Compound, Symmetry, Case, Theory, Remark, Result
amorphous oxide of In and Ga in the atomic ratio 2:1, -, "In atom (bonded to 6 O at 2.10 to 2.39 Å), defect-free, quenched sample 2", LAK on r2SCAN geometries, "such values missed their lab check, which had only other elements; a learned potential made the glass", quadrupole coupling C_Q of ¹¹⁵In 212 MHz
Si–H bond cleavage in SiF3-H by F⁻ in aqueous solution, -, "3 further explicit waters, etchant at 1 mol/L, an alternative to the lowest path found, associative path", LC-ωPBE-D3(BJ)/SMD//B3LYP-D4, "this method missed its lab check; rough, as a constrained structure stands in for a saddle", Gibbs energy barrier at 25 °C (largest rise from the reactants or any minimum reached first) 75.7 kJ/mol
"In-Ga-Zn oxide (amorphous, 1:2:1 metal atomic ratio)", -, "O atom (bonded to 1 In and 2 Ga; 2.51 Å from the defect) at interstitial H (charge -1; as H on metal; nearest metals In at 1.8 Å, Ga at 2.2 Å, Ga at 2.7 Å, Zn at 3.1 Å and In at 3.1 Å)", HSE06 on r2SCAN geometries, such values missed their lab check; a learned potential made the glass; usually not the lowest form at this charge, quadrupole coupling C_Q of ¹⁷O 4.59 MHz
amorphous SiO2 with 4.1 OH/nm², -, "MoO2Cl2 adsorbed on a full inhibitor layer of tris(dimethylamino)(methyl)silane (bound by SiMe(NMe2)3 + H* → SiC5H15N2* + C2H7N; 1.4 per nm²), 1.45 nm² cell", transition-state theory on r2SCAN+rVV10, not checked against measurements; one patch of a glass that a learned potential made; the slab has a lower form; with estimated vibrations, log10 of the rate constant of molecular desorption in s⁻¹ (250 °C) 12.3
surface-fluorinated monoclinic ZrO2(-111) (F coverage: 18.0 atoms/nm²), -, "reaction Zr(NMe2)2* + F* + HNMe2(g) → Zr(NMe2)3* + HF(g) at a top Zr atom (originally bonded to already come out onto the surface, 6.4 Å from its site, and has 6 F), in a rebuilt form of the surface, 1.33 nm² cell", rev-vdW-DF2//r2SCAN+rVV10, "not checked against measurements; includes a rearrangement of the surface; the surface has many rebuilt forms, and lower ones may exist; the surface is metastable, as it has a lower form", reaction energy of the ligand's uptake 1.36 eV
"In-Ga-Zn oxide (amorphous, 4:2:3 metal atomic ratio)", -, "O atom (bonded to 2 In, 1 Ga and 1 Zn at 1.86 to 2.41 Å), defect-free, quenched sample 6", r2SCAN with semicore states, such values missed their lab check; a learned potential made the glass, quadrupole coupling C_Q of ¹⁷O 1.63 MHz
"In-Ga-Zn oxide (amorphous, 1:4:1 metal atomic ratio)", -, "Ga atom (bonded to 4 O; to 5 O without the defect; 2.40 Å from the defect) at an O vacancy (charge 0; the missing O was bonded to 3 Ga; nearest metals Ga at 1.6 Å, Ga at 1.7 Å, Ga at 2.4 Å, Ga at 2.8 Å and Ga at 3.2 Å)", DFT (r2SCAN), "such values missed their lab check; a learned potential made the glass; the sign means little, as η is near 1", quadrupole coupling C_Q of ⁷¹Ga -19.7 MHz; field-gradient asymmetry η 0.95
gas-phase reaction Si(vinyl)Cl3 → SiCl3 + vinyl, -, -, a collision-limit estimate on r2SCAN-D4//PBE0-D3(BJ), not checked against measurements, log10 of an upper bound on the high-pressure rate constant in s⁻¹ (200 °C) -23.2; log10 of an upper bound on the high-pressure rate constant in s⁻¹ (300 °C) -15.8; log10 of an upper bound on the high-pressure rate constant in s⁻¹ (400 °C) -10.6
the gas-phase dissociative electron attachment e⁻ + Ta(NMe2)3 → Ta(NMe2)2 + NMe2⁻, -, -, ωB97M-V//ωB97X-D3(BJ), not checked against measurements, thermochemical threshold energy at 0 K 3.21 eV
outward diffusion of N at the Al-terminated θ-CuAl2(001) surface, -, "1.4 N atoms/nm², from its most stable site 2.15 to 5 Å deep to that up to 2.15 Å deep", r2SCAN+rVV10 + harmonic transition-state theory on rescaled rev-vdW-DF2 geometries and vibrations, not checked against measurements, log10 of the rate constant in s⁻¹ (200 °C) -0.7; log10 of the rate constant in s⁻¹ (300 °C) 1.8; log10 of the rate constant in s⁻¹ (400 °C) 3.5
"In-Ga-Zn oxide (amorphous, 1:1:2 metal atomic ratio)", -, "Zn atom (neighbours O at 1.87, 1.90 and 1.96 Å; nearest metal In at 2.80 Å; 2.21 Å from the defect) at an O vacancy holding one H (charge 0; as H on metal; the missing O was bonded to 2 Ga and 1 Zn; nearest metals In at 1.9 Å, Zn at 2.2 Å, Ga at 2.7 Å, In at 3.0 Å and Ga at 3.1 Å)", LAK on r2SCAN geometries, not checked against measurements; a learned potential made the glass; it may ionize in a larger cell; the isotropic part lacks core polarization; this form is never the stable one in HSE06, isotropic ⁶⁷Zn hyperfine coupling 48.9 MHz; principal ⁶⁷Zn hyperfine value (smallest in size) 42.7 MHz; principal ⁶⁷Zn hyperfine value (middle in size) 44.1 MHz; principal ⁶⁷Zn hyperfine value (largest in size) 60.0 MHz
GaAl7N8, Cm, "interstitial Ni, an ordered alloy", DFT (r2SCAN), -, "distance from the Ni atom to its nearest neighbour, N (charge +1) 1.90 Å; distance from the Ni atom to its nearest neighbour, N (charge 0) 1.90 Å; distance from the Ni atom to its nearest neighbour, N (charge -1) 1.85 Å; distance from the Ni atom to its nearest neighbour, N (charge -2) 1.85 Å"
a-InGaZnO4, -, "Zn atom (bonded to 4 O; 3.64 Å from the defect) at an O vacancy holding two H (charge 0; as two H on metals; the missing O was bonded to 3 In and 1 Zn; nearest metals Zn at 1.9 Å, In at 2.2 Å, In at 2.2 Å, In at 2.3 Å and Zn at 3.0 Å)", LAK on r2SCAN geometries, such values missed their lab check; a learned potential made the glass, quadrupole coupling C_Q of ⁶⁷Zn 49.8 MHz
A15 Nb3Os, Pm-3n, r2SCAN structure, hybrid DFT (HSE06), -, product ρλ of resistivity and mean free path (constant mean free path) 10.9 ×10⁻¹⁶ Ω m²
gas-phase dissociation Co(O2CH)⁻ (rearranged) → Co + O2CH⁻, -, -, ωB97M-V//ωB97X-D3(BJ), not checked against measurements, dissociation energy at 0 K 1.90 eV
diamond cubic Si, Fd-3m, "Bi on Si's site, net spin 0 μB at charge +1 and 1 μB at charge 0", DD-r2SCAN, depends on the cell's size; such values missed their lab check, vertical emission energy if radiative (electron capture at charge +1) 0.07 eV; vertical photoionization energy (electron release from charge 0) 0.10 eV; vertical emission energy if radiative (hole capture at charge 0) 1.05 eV; vertical photoionization energy (hole release from charge +1) 1.08 eV
"thermal ALD of PtSi on Si-terminated PtSi(011) (axes b < a < c) from Pt(PF3)4, then SiH3CH3", -, "doses: 10 Pa for 2 s then 100 Pa for 10 s, with 5 s purges", a mean-field microkinetic model on r2SCAN+rVV10//rev-vdW-DF2 (worse than guessing on published processes), "this model missed its lab check; growth from the precursor alone may be false; saturation is unsure, as dense layers rebuild the surface; no growth of PtSi; that may be false, as this functional puts deposition too far uphill", net Pt growth per cycle (100 °C) 0.00 atoms/nm²; net Si growth per cycle (100 °C) 0.00 atoms/nm²
Se-site-doped 2H-WSe2 (P63/mmc) with an atomic ratio As/(Se + As) of 2.08% (6.7×10²⁰ cm⁻³), -, "bulk layered crystal, periodic array of neutral dopants, at the undoped r2SCAN+rVV10 lattice, no spin-orbit coupling", r2SCAN on r2SCAN+rVV10 geometries, the same calculation in HSE06 missed its lab check; the sampled k-points may miss some valleys, optical effective mass (undoped host with as many holes in jellium) 0.860 m_e; unscreened plasma energy (undoped host with as many holes in jellium) 1.04 eV
zinc-blende InP, -, "C-S pair (C_P–S_P), charge 0, Cs symmetry", RPBE at r2SCAN's lattice, -, "mean distance from C to 4 In neighbours (for the defect's C, 64-site cell, one k-point) 2.229 Å"
the gas-phase dissociative electron attachment e⁻ + RhF6 → RhF5 + F⁻, -, -, r2SCAN-D4//ωB97X-D3(BJ), not checked against measurements, thermochemical threshold energy at 0 K -0.56 eV
monoclinic HfO2, P21/c, "interstitial H next to interstitial H, net spin 0 μB at charge +2 and 1 μB at charge +1", DD-r2SCAN, one charge is never the lowest (negative U); the pair isn't bound at some charges; the host also self-traps holes; such values missed their lab check, vertical emission energy if radiative (hole capture at charge +1) 4.75 eV
formation of the CO⁺/FeCl⁻ ion pair in electron collisions with free FeCl(CO) molecules, -, -, B2GP-PLYP-D3(BJ)//ωB97X-D3(BJ), not checked against measurements; spin-contaminated, thermochemical threshold energy at 0 K 13.84 eV
a free-standing (101) film of 6 cation layers cut from tetragonal (P42/nmc) HfO2, -, "indexed on a 3.6 × 3.6 × 5.2 Å cell, bare, doped with 2 Nd for Hf and 1 O vacancy per 45 Å² cell, dopants in the outermost cation layer", PBEsol on r2SCAN+rVV10 geometries, the same calculation in r2SCAN+rVV10 missed its lab check; the doped film is only metastable; includes the doped film's leaving its phase with the dopants in the middle, segregation energy from the film's middle (negative if favorable) -0.398 eV per Nd
isolated neutral Mg–Br diatomic system, -, "lowest electronic state found, relative to the separate atoms", scalar-relativistic MP2, not checked against measurements, interaction energy (0.5 Å apart) 868.5 eV; interaction energy (0.7 Å apart) 295.5 eV; interaction energy (0.8 Å apart) 178.6 eV; interaction energy (0.9 Å apart) 113.6 eV; interaction energy (1 Å apart) 75.65 eV; interaction energy (1.1 Å apart) 51.88 eV